Simulation summary

compound & space group & case & method & remark & vacuum work function [eV] \\
\hline
Sc₅Co & #12 & (100) facet, film thickness 15.2 Å & r²SCAN+rVV10 & - & 3.27 \\
HfCoAl & #189 & (10-10) facet, film thickness 17.7 Å & BLYP & - & 3.65 \\
SrAg₂Zn₂ & #129 & (100) facet, film thickness 6.7 Å & DFT (r2SCAN) & - & 3.44 \\
Au₂AgZn & #166 & (10-10) facet, film thickness 8.4 Å & SG4 & doubtful: the cells may differ in a second way, such as a distortion that only some of them made, so their differences needn't come from the stated change & 4.50 \\
WCo₃Al₂ & #123 & (101) facet, film thickness 10.5 Å & DFT-PBEsol & - & 4.40 \\
MgNi₃ & #194 & (10-10) facet, film thickness 8.9 Å & hybrid DFT (HSE06) & doubtful & 3.85 \\
SrMgAu₅ & #119 & (100) facet, film thickness 7.1 Å & DFT (r2SCAN) & - & 4.36 \\
InSn₂Te₄ & #122 & (110) facet, film thickness 11.1 Å & DFT-PBEsol & doubtful & 4.56 \\
BaSr & - & film with its surfaces parallel to the (001) planes, ca. 10 Å thick, outermost strontium exchanged for europium & PBEsol+SOC & - & 2.43 \\
Y₂NiIn & #123 & (110) facet, film thickness 9.6 Å & hybrid DFT (HSE06) & - & 3.30 \\
La₃Bi₂Te & #164 & (11-20) facet, film thickness 6.9 Å & r²SCAN+rVV10 & - & 3.21 \\
Nb₃W₄Mo₄ & #12 & (100) facet, film thickness 14.3 Å & DFT-PBEsol & - & 4.37 \\
ReSeTe & #216 & (110) facet, film thickness 9.0 Å & DFT-PBEsol & - & 4.90 \\
Fe2Co4CGe2 & I4/mmm & (101) surface, 4.1 Å film & DFT (r2SCAN) & doubtful & 4.68 \\
Np2Pt2In & P4/mbm & (100) surface, 3.8 Å film & DFT-PBEsol & - & 3.49 \\
La3RuIn & - & (10-10) film, about 13 Å thick (on the ordered crystal's own axes) & hybrid DFT (HSE06) & - & 2.90 \\